Computed values

compound & symmetry & system & functional & result \\
\hline
GaAl$_{7}$N$_{8}$ & Cm & As incorporated on the N sublattice ($\mathrm{As_{N}}$), ordered alloy, Wyckoff position 2a, neighbors: 3 Al + 1 Ga, mean distance 1.91 Å & DD-RSH-CAM & d$_{NN}$(As–N) at q = +6 1.86 Å; magnitude of the As displacement from its lattice site for defect charge +6 1.51 Å; d$_{NN}$(As–Al) at q = +1 2.26 Å; magnitude of the As displacement from its lattice site for defect charge +1 0.02 Å; d$_{NN}$(As–Al) at q = 0 2.24 Å; magnitude of the As displacement from its lattice site for defect charge 0 0.05 Å \\
ScAl$_{7}$N$_{8}$ & Cm & As incorporated on the N sublattice ($\mathrm{As_{N}}$), chemically ordered alloy, 2a site, 4 Al neighbors, mean bond length 1.94 Å & DFT-HSE06 & d$_{NN}$(As–N) at q = +6 1.84 Å; magnitude of the As displacement from its lattice site for defect charge +6 1.46 Å; d$_{NN}$(As–Al) at q = +2 2.35 Å; magnitude of the As displacement from its lattice site for defect charge +2 0.16 Å; d$_{NN}$(As–Al) at q = +1 2.31 Å; magnitude of the As displacement from its lattice site for defect charge +1 0.09 Å \\
h-BN & P63/mmc & As on B's site & DFT-HSE06 & d$_{NN}$(As–N) at q = +2 1.71 Å; magnitude of the As displacement from its lattice site for defect charge +2 0.84 Å; d$_{NN}$(As–N) at q = +1 1.74 Å; magnitude of the As displacement from its lattice site for defect charge +1 0.72 Å; d$_{NN}$(As–N) at q = 0 1.81 Å; magnitude of the As displacement from its lattice site for defect charge 0 0.74 Å \\